DFT results

* gas-phase EI fragmentation SnCl$_2$I + e⁻ → [SnClI]⁺ + Cl + 2e⁻: B2GP-PLYP-D3(BJ)//ωB97X-D3(BJ) (remark: not checked against measurements) thermochemical threshold energy at 0 K 11.07 eV
* gas-phase dissociative electron attachment e⁻ + Si(NEtMe)(OMe)2 → Si(OMe)2 + NEtMe⁻: B2GP-PLYP-D3(BJ)//ωB97X-D3(BJ) (remark: not checked against measurements) thermochemical threshold energy at 0 K 1.37 eV
* gas-phase dissociative electron attachment e⁻ + SiHEt3 → SiHEt2⁻ + C2H5: PBE0-D3(BJ)//ωB97X-D3(BJ) (remark: not checked against measurements) thermochemical threshold energy at 0 K 2.62 eV
* gas-phase ion-pair formation e⁻ + Ru(dmbd)(CO)3 → Ru(CO)3⁻ + dmbd⁺ + e⁻, dmbd: 2,3-dimethylbutadiene: B2GP-PLYP-D3(BJ)//ωB97X-D3(BJ) (remark: not checked against measurements) thermochemical threshold energy at 0 K 9.52 eV
* DEA reaction of an isolated Te(OH) molecule yielding Te⁻ and neutral OH: r2SCAN-D4//ωB97X-D3(BJ) (remark: not checked against measurements) thermochemical threshold energy at 0 K 0.67 eV
* the gas-phase dissociative electron attachment e⁻ + TeMe(CF3) → Te(CF3) + CH3⁻: PBE0-D3(BJ)//ωB97X-D3(BJ) (remark: not checked against measurements) thermochemical threshold energy at 0 K 2.40 eV
* gas-phase EI fragmentation GeBr$_4$ + e⁻ → [GeBr$_3$]⁺ + Br + 2e⁻: ωB97M-V//ωB97X-D3(BJ) (remark: not checked against measurements) thermochemical threshold energy at 0 K 11.10 eV
* gas-phase dissociative ionization e⁻ + SnH2(NHMe2) → SnH(NHMe2) + H⁺ + 2 e⁻: ωB97M-V//ωB97X-D3(BJ) (remark: not checked against measurements) thermochemical threshold energy at 0 K 16.24 eV